{"compound": "amorphous SiO2 with 4.1×10¹⁴ OH/cm²", "system": "reaction O-[C3H9Si]* + HfCp(OMe)3 → O-Hf(C5H5)(OMe)2* + [C3H9Si]OMe (HfCp(OMe)3 = (cyclopentadienyl)trimethoxohafnium) at a full inhibitor layer of (dimethylamino)trimethylsilane (bound by SiMe3(NMe2) + H* → SiC3H9* + C2H7N; 2.8 per nm²), 1.45 nm² periodic slab, gas held at 10 Pa", "method": "transition-state theory on r2SCAN+rVV10", "remark": "not checked against measurements; one patch of a glass that a learned potential made; the slab has a lower form; with estimated vibrations", "lg(r_net / s⁻¹) per site, competing pathways excluded, T = 150 °C": -17.4, "lg(r_net / s⁻¹) per site, competing pathways excluded, T = 250 °C": -15.5, "lg(r_net / s⁻¹) per site, competing pathways excluded, T = 350 °C": -14.1}
{"compound": "β-Si3N4(0001) with 6.0 × 10¹⁴ cm⁻² OH and 6.0 × 10¹⁴ cm⁻² NH", "system": "reaction OH* + aniline → NHPh* + H2O, 1.50 nm² periodic slab, gas held at 10 Pa", "method": "transition-state theory on HSE06-D3(BJ)//r2SCAN+rVV10", "remark": "r2SCAN+rVV10 missed its lab check on sticking probabilities; the slab has a lower form", "lg(r_net / s⁻¹) per site, competing pathways excluded, T = 150 °C": -23.2, "lg(r_net / s⁻¹) per site, competing pathways excluded, T = 250 °C": -19.0, "lg(r_net / s⁻¹) per site, competing pathways excluded, T = 350 °C": -16.2, "lg(r_net / s⁻¹) per site, competing pathways excluded, T = 450 °C": -14.1}
{"compound": "bare Ru(0001)", "system": "reaction AlMe3 → C3H8Al* + H* (by C-H scission; AlMe3 = trimethylaluminium) at a full inhibitor layer of butanethiol (bound by BuSH → C4H9S* + ½ H2; 5.7 per nm²), less one molecule per cell,, 1.57 nm² cell, gas at 10 Pa", "method": "transition-state theory on optB88-vdW//r2SCAN+rVV10", "remark": "not checked against measurements; assumes that the H is carried off; from a constrained structure, not a true saddle; other bonds change too; the top may be a constrained point on the way into the layer; with estimated vibrations", "lg(r_net / s⁻¹) per site, competing pathways excluded, T = 150 °C": 0.9, "lg(r_net / s⁻¹) per site, competing pathways excluded, T = 250 °C": 0.5, "lg(r_net / s⁻¹) per site, competing pathways excluded, T = 350 °C": 0.2}
{"compound": "amorphous HfO2 with 6.7 OH per nm²", "system": "reaction [C4H10O3P]H* + Hf(OtBu)4 → [C4H10O3P]Hf(OtBu)3* + tBuOH (Hf(OtBu)4 = tetrakis(tert-butoxo)hafnium) at a full inhibitor layer of butylphosphonic acid (bound by BuPO3H2 + OH* → PC4H10O3* + H2O; 3.3 per nm²), 1.19 nm² cell, gas at 10 Pa", "method": "transition-state theory on ωB97M-V//r2SCAN+rVV10", "remark": "not checked against measurements; crowded by its periodic images; one patch of a glass that a learned potential made; with estimated vibrations", "lg(r_net / s⁻¹) per site, competing pathways excluded, T = 150 °C": -8.5, "lg(r_net / s⁻¹) per site, competing pathways excluded, T = 250 °C": -8.1, "lg(r_net / s⁻¹) per site, competing pathways excluded, T = 350 °C": -7.9}
{"compound": "bare W(110)", "system": "reaction Hf(NMe2)4 → C8H23HfN4* + H* (by C-H scission; Hf(NMe2)4 = tetrakis(dimethylamido)hafnium) at a full inhibitor layer of 2,2,6,6-tetramethyl-3,5-heptanedione (enol) (bound by Hthd → C11H19O2* + ½ H2; 1.3 per nm²), 1.48 nm² cell, gas at 10 Pa", "method": "transition-state theory on r2SCAN+rVV10", "remark": "not checked against measurements; assumes that the H is carried off; other bonds change too; with estimated vibrations", "lg(r_net / s⁻¹) per site, competing pathways excluded, T = 150 °C": -7.9, "lg(r_net / s⁻¹) per site, competing pathways excluded, T = 250 °C": -7.7, "lg(r_net / s⁻¹) per site, competing pathways excluded, T = 350 °C": -7.5}
{"compound": "amorphous Al2O3 with 7.2 OH per nm²", "system": "reaction AlMe3 → AlMe2* + Me* (AlMe3 = trimethylaluminium) at a full inhibitor layer of aniline (bound by aniline + OH* → C6H6N* + H2O; 4.5 per nm²), less one molecule per cell,, 1.11 nm² cell, gas at 10 Pa", "method": "transition-state theory on ωB97M-V//r2SCAN+rVV10", "remark": "not checked against measurements; one patch of a glass that a learned potential made; the product can fall back, so it assumes a further step that takes 1 s; the slab has a lower form; with estimated vibrations", "lg(r_net / s⁻¹) per site, competing pathways excluded, T = 150 °C": 0.3, "lg(r_net / s⁻¹) per site, competing pathways excluded, T = 250 °C": -2.3, "lg(r_net / s⁻¹) per site, competing pathways excluded, T = 350 °C": -4.4}